Simulation summary

[HISS] pristine Hf-O bond near the interface of a monoclinic HfO2(001) layer on amorphous SiO2, 0.3 Å into the monoclinic HfO2 from interface 1, total charge 0, reaction: Hf-O + H2S → Hf-SH + H-O (remark: one path at one site in one model; not checked against measurements): relative energy of the initial state (zero: separated neutral site and H2S gas molecule) = 0.43 eV, energy of the transition state with respect to the neutral site plus free H2S = 1.28 eV, ΔEFS vs. neutral site + H2S(g) = 0.66 eV
[DFT-HSE06] near-interfacial V_O in Si0.75Ge0.25(001)/SiO2/HfO2 (Si0.75Ge0.25 pseudomorphic to Si), 0.3 Å into the Si0.75Ge0.25 from interface 1, the upper (001) face of Si0.75Ge0.25 against SiO2, total charge 0, reaction: Si-Si + H2S → Si-SH + H-Si (remark: one path at one site in one model; an end point may not be fully relaxed; not checked against measurements): relative energy of the initial state (zero: separated neutral site and H2S gas molecule) = -0.72 eV